{"formula": "CsBrF2", "sg": "P6_3/mmc, hexagonal", "xc": "GGA-PBEsol", "remark": "doubtful", "reciprocal of the direction-averaged inverse hole effective mass [m₀]": 3.240}
{"formula": "NaAgMnTe2", "sg": "Cm", "case": "at 0.5 GPa", "xc": "r²SCAN", "reciprocal of the direction-averaged inverse hole effective mass [m₀]": 0.363, "maximum spin magnetic moment on a single atom [Bohr magnetons]": 4.344}
{"formula": "WMo2Se6", "sg": "P-6m2", "case": "+1.5% biaxial strain in the (0001) plane", "xc": "r²SCAN", "reciprocal of the direction-averaged inverse hole effective mass [m₀]": 1.009}
{"formula": "TlLaSeTe", "sg": "R3m, rhombohedral", "xc": "r²SCAN", "reciprocal of the direction-averaged inverse hole effective mass [m₀]": 0.327, "isotropic shear modulus μ (Hill approximation) [GPa]": 17.94, "modulus of elasticity (Hill average) [GPa]": 45.45, "stiffness matrix element C11 [GPa]": 60.74, "stiffness matrix element C12 [GPa]": 19.38}
{"formula": "GeH3F2NOS", "sg": "P-1, triclinic", "case": "0.5 GPa", "xc": "r2SCAN+D3(BJ)-ATM", "remark": "doubtful", "reciprocal of the direction-averaged inverse hole effective mass [m₀]": 4.382}
{"formula": "Mg3Ga2O6", "sg": "R3m", "case": "on the lattice of Mg3In2O6", "xc": "GGA-PBEsol", "remark": "doubtful", "reciprocal of the direction-averaged inverse hole effective mass [m₀]": 3.390}
{"formula": "Sc2MgO4", "sg": "Cmce, orthorhombic", "xc": "HSE", "remark": "doubtful", "reciprocal of the direction-averaged inverse hole effective mass [m₀]": 2.014}
{"formula": "NiY2O4", "sg": "I4/mmm, tetragonal", "xc": "HISS", "remark": "doubtful", "reciprocal of the direction-averaged inverse hole effective mass [m₀]": 0.884}
{"formula": "Lu2Pt2O7", "sg": "Fd-3m", "xc": "mBJ", "reciprocal of the direction-averaged inverse hole effective mass [m₀]": 1.787}
{"formula": "C6H2F4O2", "sg": "P21/c", "case": "+3% biaxial strain in the (010) plane", "xc": "DFT-LDA", "remark": "doubtful", "reciprocal of the direction-averaged inverse hole effective mass [m₀]": 7.676}
{"formula": "HgLiCsTe2", "sg": "I-4m2, tetragonal", "xc": "DFT-LDA", "reciprocal of the direction-averaged inverse hole effective mass [m₀]": 0.203, "isotropic shear modulus μ (Hill approximation) [GPa]": 13.81, "modulus of elasticity (Hill average) [GPa]": 35.01, "stiffness matrix element C11 [GPa]": 51.74, "stiffness matrix element C12 [GPa]": 10.88}
{"formula": "Ag2SiO3 (silver metasilicate)", "sg": "P2_12_12_1, orthorhombic", "case": "biaxially strained by +1.5% in the (001) plane, cell otherwise fixed", "xc": "GGA-PBEsol", "reciprocal of the direction-averaged inverse hole effective mass [m₀]": 1.691, "ΔE vs. the undeformed cell [meV per atom]": 3.334, "mean biaxial stress (tension positive) [GPa]": 2.996}
{"formula": "NiKO6I", "sg": "P312, trigonal", "case": "-1.2% uniaxial strain parallel to [0001]", "xc": "DFT-LDA", "reciprocal of the direction-averaged inverse hole effective mass [m₀]": 3.933, "ΔE vs. the undeformed cell [meV per atom]": 0.429, "uniaxial stress (tension positive) [GPa]": -0.676}
{"formula": "β-cristobalite silicon(IV) oxide", "sg": "I-42d, tetragonal", "case": "under +4.5% shear between [100] and [001]", "xc": "HSE", "remark": "doubtful: two programs disagree under PBEsol", "reciprocal of the direction-averaged inverse hole effective mass [m₀]": 1.995}
{"formula": "Pb2Sn2HgS5", "sg": "Cm", "case": "+1.5% biaxial strain in the (001) plane, other dimensions held", "xc": "GGA-PBEsol", "reciprocal of the direction-averaged inverse hole effective mass [m₀]": 0.257, "ΔE vs. the undeformed cell [meV per atom]": 3.220, "mean biaxial stress (tension positive) [GPa]": 1.415}
{"formula": "C2H8N2", "sg": "P2_1/c, monoclinic", "case": "1 GPa", "xc": "r2SCAN+D4", "remark": "doubtful", "reciprocal of the direction-averaged inverse hole effective mass [m₀]": 1.158}
{"formula": "Ga2Mg3P4", "sg": "C2/c, monoclinic", "case": "6 GPa", "xc": "vdW-DF3-opt1", "reciprocal of the direction-averaged inverse hole effective mass [m₀]": 0.564}
{"formula": "CaGeS2O8", "sg": "R-3m, rhombohedral", "xc": "DFT-LDA", "reciprocal of the direction-averaged inverse hole effective mass [m₀]": 1.696}
{"formula": "Rb2GeClBr5", "sg": "I4mm, tetragonal", "case": "(001) biaxial strain, ε = +1.6%", "xc": "GLLB-SC", "remark": "doubtful", "reciprocal of the direction-averaged inverse hole effective mass [m₀]": 1.613}
{"formula": "C26H10F2N4S2", "sg": "P-1, triclinic", "case": "3 GPa", "xc": "HLE17", "reciprocal of the direction-averaged inverse hole effective mass [m₀]": 1.444}
{"formula": "Sc4Y3GdO12", "sg": "Pm, monoclinic", "xc": "HSE", "reciprocal of the direction-averaged inverse hole effective mass [m₀]": 0.957, "maximum spin magnetic moment on a single atom [Bohr magnetons]": 6.923}
{"formula": "Ga2S2Te", "sg": "I4_1md, tetragonal", "case": "(110) biaxial strain, ε = -3%", "xc": "GGA-PBEsol", "reciprocal of the direction-averaged inverse hole effective mass [m₀]": 0.434, "mean biaxial stress (tension positive) [GPa]": -1.834}
{"formula": "Li2Ca2STeF2", "sg": "P4mm, tetragonal", "xc": "r2SCAN+rVV10", "reciprocal of the direction-averaged inverse hole effective mass [m₀]": 0.586, "median optical excitation energy [eV]": 6.489}
{"formula": "InGe3O6H3", "sg": "R3m", "xc": "vdW-DF-cx", "remark": "doubtful", "reciprocal of the direction-averaged inverse hole effective mass [m₀]": 1.950}
{"formula": "C2H6S2", "sg": "P2_12_12_1, orthorhombic", "xc": "rVV10", "reciprocal of the direction-averaged inverse hole effective mass [m₀]": 4.072}
{"formula": "CaIn2SnO6", "sg": "R-3", "xc": "HSE", "remark": "doubtful", "reciprocal of the direction-averaged inverse hole effective mass [m₀]": 1.560}
{"formula": "SrBi2S4", "sg": "R-3m", "xc": "r2SCAN+D3(BJ)", "reciprocal of the direction-averaged inverse hole effective mass [m₀]": 0.914, "isotropic shear modulus μ (Hill approximation) [GPa]": 22.93, "modulus of elasticity (Hill average) [GPa]": 57.19, "stiffness matrix element C11 [GPa]": 92.77, "stiffness matrix element C12 [GPa]": 26.78}
{"formula": "ordered Rb0.5Na0.5BaP", "sg": "P-4m2, tetragonal", "xc": "AM05", "reciprocal of the direction-averaged inverse hole effective mass [m₀]": 1.178, "isotropic shear modulus μ (Hill approximation) [GPa]": 10.30, "modulus of elasticity (Hill average) [GPa]": 27.28, "stiffness matrix element C11 [GPa]": 40.66, "stiffness matrix element C12 [GPa]": 24.27}
{"formula": "CBrAs", "sg": "R3m, rhombohedral", "case": "(0001) biaxial strain, ε = -1%", "xc": "TASK", "reciprocal of the direction-averaged inverse hole effective mass [m₀]": 1.578}
{"formula": "Na3TaO4 (sodium orthotantalate)", "sg": "I-42m, tetragonal", "xc": "r²SCAN", "remark": "doubtful", "reciprocal of the direction-averaged inverse hole effective mass [m₀]": 6.670}
{"formula": "HgCu2SiS4", "sg": "I-42m, tetragonal", "case": "2 GPa", "xc": "OFR2", "reciprocal of the direction-averaged inverse hole effective mass [m₀]": 0.389}
{"formula": "B2PAs", "sg": "I-42d", "case": "+1.6% uniaxial strain along [001]", "xc": "r²SCAN", "reciprocal of the direction-averaged inverse hole effective mass [m₀]": 0.248, "ΔE vs. the undeformed cell [meV per atom]": 2.944, "uniaxial stress (tension positive) [GPa]": 4.795}